{"formula": "Rh2CuAl", "sg": "Fm-3m", "case": "(110) surface, 10.4 Å film", "xc": "r²SCAN", "average nearest-neighbor distance ⟨dNN⟩ [angstrom]": 2.527, "separation of the film's two opposite outermost atomic planes [angstrom]": 8.518, "closest atom–atom distance [angstrom]": 2.499}
{"formula": "MgV₄AlC₂ (magnesium vanadium aluminum carbide)", "sg": "P6̄m2", "case": "(112̄0) surface, t_film = 5.8 Å", "xc": "r²SCAN", "average nearest-neighbor distance ⟨dNN⟩ [angstrom]": 2.156, "separation of the film's two opposite outermost atomic planes [angstrom]": 4.608, "closest atom–atom distance [angstrom]": 1.890}
{"formula": "UCu₂Ge₂ (uranium copper germanide)", "sg": "I4/mmm", "case": "(100) surface, t_film = 7.9 Å", "xc": "PBEsol", "average nearest-neighbor distance ⟨dNN⟩ [angstrom]": 2.505, "separation of the film's two opposite outermost atomic planes [angstrom]": 6.279, "closest atom–atom distance [angstrom]": 2.370}
{"formula": "intermetallic RuRh₄(001) surface", "sg": "I4/m", "case": "t_film = 5.7 Å", "xc": "r²SCAN", "average nearest-neighbor distance ⟨dNN⟩ [angstrom]": 2.607, "separation of the film's two opposite outermost atomic planes [angstrom]": 3.660, "closest atom–atom distance [angstrom]": 2.591}
{"formula": "DyNiSi₂ (dysprosium nickel silicide)", "sg": "Cmcm", "case": "(001) surface, t_film = 3.9 Å", "xc": "PBEsol", "remark": "not the ground state", "average nearest-neighbor distance ⟨dNN⟩ [angstrom]": 2.439, "separation of the film's two opposite outermost atomic planes [angstrom]": 1.968, "closest atom–atom distance [angstrom]": 2.263}
{"formula": "SnGe3Se3Te", "sg": "Cm", "case": "(010) surface, 4.1 Å film", "xc": "r²SCAN", "average nearest-neighbor distance ⟨dNN⟩ [angstrom]": 2.582, "separation of the film's two opposite outermost atomic planes [angstrom]": 2.118, "closest atom–atom distance [angstrom]": 2.517}
{"formula": "intermetallic BaPd₅Ga₂(010) surface", "sg": "Immm", "case": "t_film = 10.6 Å", "xc": "r²SCAN", "average nearest-neighbor distance ⟨dNN⟩ [angstrom]": 2.573, "separation of the film's two opposite outermost atomic planes [angstrom]": 9.623, "closest atom–atom distance [angstrom]": 2.411}
{"formula": "Rh3GeBi2", "sg": "Cmc21", "case": "(100) surface, 5.8 Å film", "xc": "r²SCAN", "average nearest-neighbor distance ⟨dNN⟩ [angstrom]": 2.526, "separation of the film's two opposite outermost atomic planes [angstrom]": 4.104, "closest atom–atom distance [angstrom]": 2.447}
{"formula": "wolframite-type ScTaO4", "sg": "P2/c", "case": "(110) surface, 3.7 Å film", "xc": "HSE06", "average nearest-neighbor distance ⟨dNN⟩ [angstrom]": 1.937, "separation of the film's two opposite outermost atomic planes [angstrom]": 2.289, "closest atom–atom distance [angstrom]": 1.891}
{"formula": "SrScCuTe3", "sg": "P21/m", "case": "(010) surface, 6.3 Å film", "xc": "HSE06", "average nearest-neighbor distance ⟨dNN⟩ [angstrom]": 2.734, "separation of the film's two opposite outermost atomic planes [angstrom]": 5.521, "closest atom–atom distance [angstrom]": 2.537}
{"formula": "Pt2AgTe3", "sg": "P-3m1", "case": "(0001) surface, 15.5 Å film", "xc": "r²SCAN", "average nearest-neighbor distance ⟨dNN⟩ [angstrom]": 2.662, "separation of the film's two opposite outermost atomic planes [angstrom]": 13.59, "closest atom–atom distance [angstrom]": 2.610}
{"formula": "intermetallic Ba₄Sr₂Ca₃(010) surface", "sg": "C2/m", "case": "t_film = 4.7 Å", "xc": "r²SCAN", "average nearest-neighbor distance ⟨dNN⟩ [angstrom]": 4.188, "separation of the film's two opposite outermost atomic planes [angstrom]": 3.500, "closest atom–atom distance [angstrom]": 4.134}